Simulation summary

Compound & Symmetry & System & Functional & Remark & Result & expt. \\
\hline
KScTi2O6 & C2/c & tin on the scandium site, 1 in 4 & r2SCAN0 & - & calculated widest gap near the Fermi level 2.751 eV; calculated gap between filled and empty levels 2.529 eV; net spin moment of the cell 1 μB; largest spin moment on one atom 0.150 μB & - \\
Mo2Al & P-3m1 & - & HSE & doubtful: it includes the strain energy of another functional's geometry & formation energy -0.19 eV per atom & - \\
(001) Ca3Pd4Bi2 surface & C2/m & 8.9 Å film & r2SCAN+SOC & - & surface energy 0.80 J/m² & - \\
RuIr2Co2 & - & slab cut parallel to the (0001) plane, about 10 Å thick (on the ordered crystal's own axes) & HSE & - & density of states within about 0.2 eV of the Fermi level 0.316 states/eV per atom; spin polarisation near the Fermi level -30.08 %; largest spin moment on one atom 2.322 μB & - \\
Ti2ZnSb3 & P-4m2 & gold on the zinc site, 1 in 4 & r2SCAN+SOC & - & density of states within about 0.4 eV of the Fermi level 0.628 states/eV per atom & - \\
WSTe & - & indium on the tungsten site (6-fold site) in a sheet, 1 in 12 & r2SCAN+D3(BJ) & - & ionization energy 4.95 eV & - \\
(010) In3GaP3Sb surface & Amm2 & 8.4 Å film & HISS & - & calculated smallest direct gap 1.164 eV & - \\
(101) Nb5Te4 surface & I4/m & 10.3 Å film & r²SCAN & - & density of states within about 0.2 eV of the Fermi level 0.501 states/eV per atom & - \\
BaZn2 & Imma & strontium on the barium site, 1 in 8 & r2SCAN+SOC & - & density of states within about 0.4 eV of the Fermi level 0.627 states/eV per atom & - \\
Ca3SeC3 & P-6m2 & (11-20) surface, 10.1 Å film & GGA-PBEsol & - & electron affinity 2.68 eV & - \\
YCrFeCoC & Pmmm & - & PET-OMat-S (machine-learned potential) & - & volume 12.6 Å³ per atom & - \\
(110) SrPtIn4 surface & Cmcm & 8.8 Å film & WC & doubtful & density of states within about 0.2 eV of the Fermi level 0.553 states/eV per atom & - \\
(001) ullmannite-type IrBiTe surface & - & 13.0 Å film & HSE & - & calculated band gap 0.60 eV & - \\
CuInS2 & Pnma & (100) surface, 6.4 Å film & HSE & - & calculated smallest direct gap 2.252 eV & bulk CuInS2 (chalcopyrite, I-42d): band gap 1.5 eV (298 K) \\
(100) YScIn2N4 surface & I-4m2 & 11.8 Å film & N12-SX & - & calculated band gap 1.76 eV & - \\
(110) Ir3Rh5 surface & P4/mmm & 7.6 Å film & r²SCAN & - & work function 5.34 eV & - \\